Computed values

- rhombohedral Al4C3 (space group R-3m), +2% uniaxial strain along [11-20]: PET-MAD-S 1.6 (machine-learned potential) energy difference ΔE with respect to the unstrained lattice 3.649 meV atom⁻¹, axial stress under uniaxial loading (tensile positive) 5.046 GPa